Simulation summary

TiSnF₆ (P4̄3m) by r²SCAN -> total magnetic moment per atom 0.0 μB per atom
PdIn16Ge7S32 (C2/m) by r2SCANh -> total magnetic moment per atom 0.0 μB per atom
Ce₃N₄ (I4̄3d) by r²SCAN -> total magnetic moment per atom 0.0 μB per atom
ordered Ba₀.₂₅Ca₁.₇₅N (P2₁/m) by DFT-LDA -> total magnetic moment per atom 0.0 μB per atom
Sr₂LaV₂O₇ (P2₁/m) by r²SCAN -> total magnetic moment per atom 0.0 μB per atom
K₇NaZn₄Ge₄O₁₅(O₂) (P2₁) by r²SCAN -> total magnetic moment per atom 0.0 μB per atom
Ti₂CS₂ (P3̄m1) by r²SCAN -> total magnetic moment per atom 0.0 μB per atom
LiBa₂Y₂Os₆Si₆ (I4/mmm) by r²SCAN -> total magnetic moment per atom 0.0 μB per atom
Na₃Ga(HPO₄)(PO₄)(OH) (C2/m) by r²SCAN -> total magnetic moment per atom 0.0 μB per atom
BaCaSc₆Au₈Ge₈ (P3) by r²SCAN -> total magnetic moment per atom 0.0 μB per atom
Mg₇Hg₆ReTe₁₄ (R3) by r2SCAN+rVV10 -> total magnetic moment per atom 0.0 μB per atom
KTl3Zn2B4O10 (P1) by r²SCAN -> total magnetic moment per atom 0.0 μB per atom
Al2V3O8 (P43212) by r²SCAN -> total magnetic moment per atom 0.0 μB per atom
Ir₈Pd₃Hg₃CdGa₃Al₆ (Pmm2) by GGA-PBEsol -> total magnetic moment per atom 0.0 μB per atom
Ni3RhAs4Se4 (P1) by r²SCAN -> total magnetic moment per atom 0.0 μB per atom
AlN (P4/nmm) by r2SCAN+rVV10 -> total magnetic moment per atom 0.0 μB per atom
RbHf4Ta2N9 (C2/m) by r²SCAN -> total magnetic moment per atom 0.0 μB per atom
Cu₂GaAlO₄ (C2/m) by r²SCAN -> total magnetic moment per atom 0.0 μB per atom
Zn₂Ge₂As₃P (C2) by r²SCAN -> total magnetic moment per atom 0.0 μB per atom
CsRbAg₂PdTe₃ (Cmce) by r2SCAN+rVV10 -> total magnetic moment per atom 0.0 μB per atom
Ni₆V₂W₂O₁₇ (R32) by r2SCAN+U+rVV10 (remark: the magnetic order is undecided) -> total magnetic moment per atom 0.1 μB per atom
RaPd₂Sn (Pmmn) by r²SCAN -> total magnetic moment per atom 0.0 μB per atom
ErPdSn (Pnma) by r²SCAN (remark: 4f moments left out) -> total magnetic moment per atom 0.0 μB per atom
Ba₅Ti₄O₁₁(O₂)₂ (C2/m) by r2SCAN+rVV10 -> total magnetic moment per atom 0.0 μB per atom
TmCo2Si2 (I4/mmm) by r²SCAN (remark: 4f moments left out) -> total magnetic moment per atom 0.0 μB per atom
Ca₅Pt₃ (I4/mcm) by r²SCAN -> total magnetic moment per atom 0.0 μB per atom
Mg3ZnN (Pm-3m) by r2SCAN+rVV10 -> total magnetic moment per atom 0.0 μB per atom
Pb2Mg31Zr15O64 (Pm) by r²SCAN -> total magnetic moment per atom 0.0 μB per atom
Mg₃BeGa₅ (P6̄2m) by r²SCAN -> total magnetic moment per atom 0.0 μB per atom
Pb3Ru3O10 (P-3m1) by r²SCAN -> total magnetic moment per atom 0.0 μB per atom
Na₃LiSi₃B₉ (R3̄m) by r2SCAN+rVV10 -> total magnetic moment per atom 0.0 μB per atom
InGeTe₂ (R3̄m) by r2SCAN+rVV10 -> total magnetic moment per atom 0.0 μB per atom